## clean (100) surface of TiN, reaction [C2H5S]* + Mo(CO)6 → [C2H5S]Mo(CO)5* + CO at a full inhibitor layer of ethanethiol (bound by EtSH → C2H5S* + ½ H2; 5.0 per nm²), 1.78 nm² cell, gas at 10 Pa
transition-state theory on rev-vdW-DF2//r2SCAN+rVV10 results
remark: not checked against measurements; an unconfirmed saddle; its electronic state is in doubt; other bonds change too; with estimated vibrations
k_B T² d ln k/dT for the reaction from the adsorbed state at 250 °C: 1.62 eV
log10 of the surface reaction rate constant relative to the adsorbed state, k in s⁻¹, T = 250 °C: -4.9

## Ru(0001) + (2×2)-O_hcp at θ = 1/4, reaction Ru(EtCp)2 → C14H17Ru* + H* (by C-H scission, on the surface's metal atoms; Ru(EtCp)2 = bis(ethylcyclopentadienyl)ruthenium) at a full inhibitor layer of aniline (bound by aniline → C6H6N* + ½ H2; 4.0 per nm²), less one molecule per cell,, 1.76 nm² cell, gas at 10 Pa
transition-state theory on rev-vdW-DF2//r2SCAN+rVV10 results
remark: not checked against measurements; with estimated vibrations
k_B T² d ln k/dT for the reaction from the adsorbed state at 250 °C: 0.97 eV
log10 of the surface reaction rate constant relative to the adsorbed state, k in s⁻¹, T = 250 °C: 4.7
base-10 logarithm of the reverse rate coefficient in s⁻¹ at 250 °C: 11.4
lg of the reactive collision probability at the surface at 250 °C: -8.4

## a-HfO2 (6.7 OH/nm²), reaction O-H* + HfCpCl3 → O-Hf(C5H5)Cl2* + HCl (HfCpCl3 = trichloro(cyclopentadienyl)hafnium) at a full inhibitor layer of acetylacetone (enol) (bound by Hacac + OH* → C5H7O2* + H2O; 3.3 per nm²), less one molecule per cell,, 1.19 nm² cell, gas at 10 Pa
transition-state theory on HSE06-D3(BJ)//r2SCAN+rVV10 results
remark: not checked against measurements; from a constrained structure, not a true saddle; one patch of a glass that a learned potential made; the inhibitors move aside, over an unknown barrier; the true top may be higher; with estimated vibrations
k_B T² d ln k/dT for the reaction from the adsorbed state at 250 °C: 0.84 eV
log10 of the surface reaction rate constant relative to the adsorbed state, k in s⁻¹, T = 250 °C: 2.9
lg of the reactive collision probability at the surface at 250 °C: -9.6

## bare copper(100), reaction Ru(tmm)(CO)3 → Ru(tmm)(CO)2* + CO* (Ru(tmm)(CO)3 = tricarbonyl(trimethylenemethane)ruthenium) at a full inhibitor layer of aniline (bound by aniline → C6H6N* + ½ H2; 3.9 per nm²), less one molecule per cell,, 1.01 nm² cell, gas at 10 Pa
transition-state theory on r2SCAN+rVV10 results
remark: not checked against measurements; from a constrained structure, not a true saddle; the inhibitors move aside, over an unknown barrier; the top may be a constrained point on the way into the layer; with estimated vibrations
k_B T² d ln k/dT for the reaction from the adsorbed state at 250 °C: 0.46 eV
base-10 logarithm of the Arrhenius A factor for reaction from the adsorbed precursor state in s⁻¹ at 250 °C: 12.1
log10 of the surface reaction rate constant relative to the adsorbed state, k in s⁻¹, T = 250 °C: 7.6
base-10 logarithm of the reverse rate coefficient in s⁻¹ at 250 °C: 10.9
log₁₀ of the forward reaction rate per surface site (s⁻¹) at 250 °C, back reaction ignored: -0.5

## bare W(110), reaction [C4H10O3Si]H* + HfCp(NMe2)3 → [C4H10O3Si]Hf(C5H5)(NMe2)2* + HNMe2 (HfCp(NMe2)3 = (cyclopentadienyl)tris(dimethylamido)hafnium) at a full inhibitor layer of butyltrihydroxysilane (bound by Si(nBu)(OH)3 → SiC4H11O3* + ½ H2; 5.4 per nm²), less one molecule per cell,, 1.48 nm² cell, gas at 10 Pa
transition-state theory on optB88-vdW//r2SCAN+rVV10 results
remark: not checked against measurements; an unconfirmed saddle; the reference layer relaxed to a lower form; with estimated vibrations
k_B T² d ln k/dT for the reaction from the adsorbed state at 250 °C: 1.32 eV
log10 of the surface reaction rate constant relative to the adsorbed state, k in s⁻¹, T = 250 °C: -4.5
lg of the reactive collision probability at the surface at 250 °C: -15.3